{"formula": "OH-covered wurtzite ZnO(0001) with 5.6 bridging OH groups per nm²", "case": "reaction O-H* + GaCl3 → O-GaCl2* + HCl (first ligand exchange), lateral cell area of 1.08 nm²", "xc": "HSE06-D3(BJ)//r²SCAN+rVV10", "remark": "r2SCAN+rVV10 missed its lab check on barriers; the polar slab has an unscreened field; the saddle may be that of another motion", "reaction barrier starting from an intermediate, E_act [eV]": 2.09, "transition state energy with respect to the isolated reactants [eV]": -2.03, "Ea,rev (from an intermediate) [eV]": 1.38, "Ea,overall incl. desorption (largest energy increase from any state to a later one) [eV]": 2.59}
{"formula": "α-AlF3(01-12) at its fivefold site", "case": "ligand transfer F* + AlCl3 → Cl* + AlFCl2, which hands Cl to a top Al atom (originally bonded to 5 F), 1.92 nm² cell", "xc": "r²SCAN+rVV10", "remark": "this method missed its lab check on barriers; no saddle was found; the ligand ends on another atom", "barrier height measured from the adsorbed state [eV]": 3.00}
{"formula": "SiO₂(101) surface (α-cristobalite) bearing 4.9 OH/nm² as single silanols", "case": "reaction O-H* + WCl5 → O-WCl4* + HCl (first ligand exchange), lateral cell area of 1.63 nm²", "xc": "HSE06-D3(BJ)//r²SCAN+rVV10 with a ωB97M-V cluster correction", "remark": "r2SCAN+rVV10 missed its lab check on barriers; a higher saddle may lie on the way; no saddle was found", "barrier height with respect to the start of the path [eV]": 0.50, "Ea,overall incl. desorption (largest energy increase from any state to a later one) [eV]": 0.50}
{"formula": "clean InN(11-20)", "case": "reaction Mg (adatom) + In (top layer) → Mg (top layer) + In (adatom) (an adatom's exchange into the top layer), 1.40 nm² cell", "xc": "RPBE//r²SCAN+rVV10", "remark": "not checked against measurements", "energy barrier [eV]": 0.38, "reverse activation energy [eV]": 1.67}
{"formula": "otherwise H-covered Si(001)-2×1, calculated in a cell of four dimers", "case": "reaction Cl* + H* → HCl(g) (recombinative desorption) at neighbouring atoms of two dimers in one row (Si-Cl and Si-H), lateral cell area of 1.18 nm²", "xc": "r²SCAN+rVV10", "remark": "this method missed its lab check on barriers; a lower path may exist; the saddle may be that of another motion", "energy barrier [eV]": 3.13, "reverse barrier from the adsorbed products [eV]": 0.02, "Ea,overall incl. desorption (largest energy increase from any state to a later one) [eV]": 3.16}
{"formula": "TiN (100), bare", "case": "reaction Ru(tmm)(CO)3 → Ru(tmm)(CO)2* + CO* (Ru(tmm)(CO)3 = tricarbonyl(trimethylenemethane)ruthenium) at a full inhibitor layer of hexanethiol (bound by HexSH → C6H13S* + ½ H2; 5.6 per nm²), less one molecule per cell,, slab cell with a surface area of 1.78 nm²", "xc": "r²SCAN+rVV10", "remark": "not checked against measurements; a higher saddle may lie on the way; from a constrained structure, not a true saddle; its electronic state is in doubt", "barrier height measured from the adsorbed state [eV]": 2.29}
{"formula": "bare molybdenum(110)", "case": "reaction Ru(tmm)(CO)3 → C7H5O3Ru* + H* (by C-H scission; Ru(tmm)(CO)3 = tricarbonyl(trimethylenemethane)ruthenium), slab cell with a surface area of 1.12 nm²", "xc": "rev-vdW-DF2//r²SCAN+rVV10", "remark": "r2SCAN+rVV10 missed its lab check on barriers; the adsorbed molecule has a nearly broken bond", "barrier height measured from the adsorbed state [eV]": 0.54}
{"formula": "H/Si₀.₅Ge₀.₅(100)-(2×1) (two H per dimer, one on each atom)", "case": "reaction Ge-H* + PCl3 → Ge-Cl* + PHCl2, slab cell with a surface area of 1.22 nm²", "xc": "HSE06-D3(BJ)//r²SCAN+rVV10", "remark": "r2SCAN+rVV10 missed its lab check on barriers; a lower path may exist; one random arrangement of the alloy", "barrier height measured from the adsorbed state [eV]": 1.30, "TS energy relative to separated reactants [eV]": 0.81}
{"formula": "bare Cu(111)", "case": "reaction MoCp2H2 → C10H11Mo* + H* (by C-H scission; MoCp2H2 = bis(cyclopentadienyl)dihydridomolybdenum), 0.88 nm² cell", "xc": "rev-vdW-DF2//r²SCAN+rVV10", "remark": "r2SCAN+rVV10 missed its lab check on barriers", "barrier height measured from the adsorbed state [eV]": 0.82, "TS energy relative to separated reactants [eV]": -0.27}
{"formula": "bare a-Al₂O₃", "case": "reaction Ru(EtCp)2 → Ru(EtCp)* + EtCp* (Ru(EtCp)2 = bis(ethylcyclopentadienyl)ruthenium), slab cell with a surface area of 1.11 nm²", "xc": "optB88-vdW//r²SCAN+rVV10", "remark": "r2SCAN+rVV10 missed its lab check on barriers; includes a rearrangement of the surface; one patch of a glass that a learned potential made; the saddle covers only part of the step", "barrier height measured from the adsorbed state [eV]": 2.21}
{"formula": "hydroxylated bixbyite In₂O₃(111) (3.4 bridging OH nm⁻²)", "case": "reaction O-InMe2* + H2O → O-InMe(OH)* + CH4 (co-reactant's ligand exchange; following O-H* + InMe3 → O-InMe2* + CH4; the grafted In is bonded to one O and one OH of the surface), lateral cell area of 1.78 nm²", "xc": "ωB97M-V//r²SCAN+rVV10", "remark": "r2SCAN+rVV10 missed its lab check on barriers; a higher saddle may lie on the way; the barrier may be largely the molecule's release from another site", "ΔE‡ (from the adsorbed state) [eV]": 1.68, "transition state energy with respect to the isolated reactants [eV]": 0.63, "reverse barrier from the adsorbed products [eV]": 1.71}
{"formula": "AlN(101̄0) surface terminated by one NH₂ per top-layer Al and one H per top-layer N", "case": "reaction N-H* + SiMe3(NMe2) → N-SiMe3* + HNMe2 (first ligand exchange), lateral cell area of 0.93 nm²", "xc": "RPBE//r²SCAN+rVV10", "remark": "r2SCAN+rVV10 missed its lab check on barriers", "ΔE‡ (from the adsorbed state) [eV]": 2.27, "transition state energy with respect to the isolated reactants [eV]": 2.63, "reverse barrier from the adsorbed products [eV]": 1.95, "Ea,overall incl. desorption (largest energy increase from any state to a later one) [eV]": 2.63}
{"formula": "otherwise H-covered diamond(001)-2×1", "case": "reaction C2H4(g) → C2H4* (addition to dangling bonds; one C atom bonds to the bare site) at a bare C atom, neighbouring C capped by H, 1.01 nm² simulation cell", "xc": "ωB97M-V//r²SCAN+rVV10 with a CCSD(T) cluster correction", "remark": "r2SCAN+rVV10 missed its lab check on barriers", "ΔE‡ (from the adsorbed state) [eV]": 0.19, "transition state energy with respect to the isolated reactants [eV]": -0.02, "reverse activation energy [eV]": 1.15, "overall energy barrier (largest rise from any state to a later one) [eV]": 0.19}
{"formula": "amorphous MoO3 with 4.1 OH per nm² (a model of molybdenum's native oxide)", "case": "reaction [C2H5O]* + Hf(NMe2)4 → NMe2* + [C2H5O]Hf(NMe2)3 (Hf(NMe2)4 = tetrakis(dimethylamido)hafnium) at a full inhibitor layer of ethanol (bound by EtOH + OH* → C2H5O* + H2O; 3.4 per nm²), less one molecule per cell,, 1.46 nm² cell", "xc": "HSE06-D3(BJ)//r²SCAN+rVV10", "remark": "not checked against measurements; a higher saddle may lie on the way; a structure isn't fully relaxed; from a constrained structure, not a true saddle; its electronic state is in doubt; one patch of a glass that a learned potential made", "barrier height measured from the adsorbed state [eV]": 0.71}
{"formula": "(100) HfF₄ with one additional HfF₄ unit", "case": "ligand transfer F* + TiCl4 → Cl* + TiFCl3, which hands Cl to the added Hf atom (originally bonded to 6 F), A = 1.52 nm² per surface cell", "xc": "r²SCAN+rVV10", "remark": "this method missed its lab check on barriers; a higher saddle may lie on the way", "barrier height measured from the adsorbed state [eV]": 0.17, "TS energy relative to separated reactants [eV]": -0.98, "reverse barrier from the adsorbed products [eV]": 0.06, "Ea,overall (largest rise from any state to a later one, incl. desorption) [eV]": 1.20}
{"formula": "W(110) with a terrace Br density of 0.9 per nm²", "case": "etch step *WBr + *Br → WBr2(g) (the W is an adatom, and takes Br from the terrace), A = 1.13 nm² per surface cell", "xc": "r²SCAN+rVV10", "remark": "not checked against measurements; a higher saddle may lie on the way; the initial surface has a lower form", "reaction barrier [eV]": 0.35}
{"formula": "β-Si₃N₄(0001) surface with 6.0 NH₂ and 6.0 NH groups per nm²", "case": "etch step (*N)2(*NH)SiF + H2O(g) + H2O(g) → (*N)2SiF(OH)···*NH2 + H2O(g) (H2O adding across the Si-N back bond (to *NH), with a second H2O as the proton's relay), A = 1.50 nm² per surface cell", "xc": "ωB97M-V//r²SCAN+rVV10", "remark": "r2SCAN+rVV10 missed its lab check on barriers; a lower path may exist", "barrier height measured from the adsorbed state [eV]": 1.77, "TS energy relative to separated reactants [eV]": 0.87, "reverse barrier from the adsorbed products [eV]": 0.60}
{"formula": "amorphous Ta2O5 with 4.7 OH per nm²", "case": "reaction C4H12NSi* + H2O → C4H13NOSi + H* at a full inhibitor layer of bis(dimethylamino)dimethylsilane (bound by SiMe2(NMe2)2 + H* → SiC4H12N* + C2H7N; 3.1 per nm²), 1.27 nm² cell", "xc": "optB88-vdW//r²SCAN+rVV10", "remark": "r2SCAN+rVV10 missed its lab check on layers' densities and losses; a higher saddle may lie on the way; one patch of a glass that a learned potential made; the slab has a lower form", "barrier height measured from the adsorbed state [eV]": 1.62, "TS energy relative to separated reactants [eV]": 0.97}
{"formula": "clean (111) surface of Rh", "case": "reaction Me* + H* → CH4 (ligand's removal by adsorbed hydrogen; following CH4 → Me* + H*), lateral cell area of 0.99 nm²", "xc": "rev-vdW-DF2//r²SCAN+rVV10", "remark": "not checked against measurements; its electronic state is in doubt; r2SCAN+rVV10's magnetism here may be an artefact; the reference surface isn't in its lowest form", "energy barrier [eV]": 0.54, "reverse barrier from the adsorbed products [eV]": 0.62}
{"formula": "bridged organosilica glass (SiCOH) with 25% CH₂ and 75% O bridges (simulated as Si₃₂C₁₆O₄₈H₃₂)", "case": "reaction Si-O + HBr → Si-Br + H-O of one molecule with one Si-O bond, at the bond site of the lowest-energy saddle point identified", "xc": "r²SCAN+rVV10", "remark": "barely checked against measurements; the glass is a bond-switching model; probably about 0.2 eV too low, to judge by coupled cluster on molecules; the attacked bond doesn't fully break", "activation barrier ΔE‡ referenced to the molecule's most stable precursor state at the bond [eV]": 1.06}
{"formula": "bare ruthenium(0001)", "case": "reaction BuPO3H2 → C4H10O3P* + H* (by C-H scission; BuPO3H2 = butylphosphonic acid), slab cell with a surface area of 1.01 nm²", "xc": "RPBE//r²SCAN+rVV10", "remark": "r2SCAN+rVV10 missed its lab check on barriers; crowded by its periodic images", "barrier height measured from the adsorbed state [eV]": 1.14, "TS energy relative to separated reactants [eV]": 1.19}
{"formula": "H-covered Si(001)-2×1, strained by +3.0% in its plane", "case": "reaction C (second layer) + Si (top layer) → C (top layer) + Si (second layer) (direct exchange between the top two layers; the two bonded atoms swap places directly, with no adatom or vacancy to help), 2.51 nm² cell", "xc": "RPBE//r²SCAN+rVV10", "remark": "not checked against measurements; a spin crossing wasn't calculated; a structure isn't fully relaxed; its electronic state is in doubt", "energy barrier [eV]": 2.64, "reverse activation energy [eV]": 3.31}
{"formula": "La₂O₃ (0001) (hexagonal, hydroxylated, 10.0 OH/nm²)", "case": "reaction O-Hf(NEtMe)3* + H2O → O-Hf(NEtMe)2(OH)* + HNEtMe (co-reactant's ligand exchange; following O-H* + Hf(NEtMe)4 → O-Hf(NEtMe)3* + HNEtMe; the grafted Hf is bonded to one O and one OH of the surface), lateral cell area of 1.20 nm²", "xc": "ωB97M-V//r²SCAN+rVV10", "remark": "r2SCAN+rVV10 missed its lab check on barriers; the barrier may be largely the molecule's release from another site", "ΔE‡ (from the adsorbed state) [eV]": 0.31, "transition state energy with respect to the isolated reactants [eV]": -0.44, "reverse barrier from the adsorbed products [eV]": 0.84, "Ea,overall incl. desorption (largest energy increase from any state to a later one) [eV]": 0.68}
{"formula": "m-HfO₂(001), clean surface", "case": "etch step *HfF2 + HF(g) → *HfF2-F + H (on 1 O) (HF splitting its H-F bond; once the site has reacted with 2 HF), A = 1.06 nm² per surface cell", "xc": "HSE06-D3(BJ)//r²SCAN+rVV10", "remark": "not checked against measurements; a barrierless path may exist; a higher saddle may lie on the way; a lower path may exist; the saddle covers only a later part of the step; the saddle may be that of another motion; the surface is metastable, as it has a lower form", "barrier height measured from the adsorbed state [eV]": 0.40, "TS energy relative to separated reactants [eV]": -0.07}